Computed values

We ran HSE06 hybrid DFT on an As dangling bond (backed by two Ga and one As) near the interface of Al2O3 on As-terminated GaAs(001) (1.2 Å into the GaAs from interface 1, the upper As-terminated (001) face of GaAs against Al2O3, total charge 0, reaction: among the atoms of As• + HCl, a step that breaks Cl-H and forms As-H) (remark: one path at one site in one model; not checked against measurements) and found that its energy of the initial state relative to the neutral passivated site alone and a free H atom is -1.18 eV and its energy of the final state relative to the neutral passivated site alone and a free H atom is -2.93 eV.